GGA-PBEsol predicts that the band of the symmetric C-H stretch of CH3 bonded to C (mixed with the symmetric C-H stretch of CH2 bonded to two C; one mode per cell) at the reacting site after the step O-H* + Si(nPr)Cl3 → O-Si(nPr)Cl2* + HCl on α-cristobalite SiO₂(101) surface with 4.9 single silanol groups per nm² (lateral cell size 1.6 nm²) (remark: not checked against measurements; the product may have lower forms) has an infrared intensity (per cell, field normal to the surface) of 0.4 km/mol.

GGA-PBEsol gives the band of the bend of CH bonded to three Si (2 modes per cell) at the reacting site after the step PH3(g) → PH2* + H* (at the two atoms of one dimer (bare Si and bare C)) on bare silicon (001) surface with a 2×1 reconstruction (lateral cell size 2.4 nm²) (remark: not checked against measurements; the product may have lower forms; rough, from few k-points) an infrared intensity (per cell, summed over both in-plane directions) of 67 km/mol.